Simulation summary

r2SCAN+rVV10 predicts that the band of the symmetric C-H stretch of CH3 bonded to Si (2 modes per cell) at the reacting site after the step O-H* + SiMe3Cl → O-SiMe2Cl* + CH4 on hydroxylated α-cristobalite SiO₂(101) (single silanols, 4.9 OH/nm²) (cell area 1.6 nm²) (remark: such values missed their lab check in r2SCAN+rVV10; the product may have lower forms) has a harmonic wavenumber of the band's lowest mode of 3014 cm-1 and a harmonic wavenumber of the band's highest mode of 3019 cm-1.
r2SCAN+rVV10 predicts that the band of the bend of SiH bonded to three Si (8 modes per cell) on silicon (100)-(2×1) surface with one OH group and one hydrogen atom per dimer and the groups lined up on one side of the row (cell area 1.2 nm²) has a harmonic wavenumber of the band's lowest mode of 598 cm-1 and a harmonic wavenumber of the band's highest mode of 627 cm-1.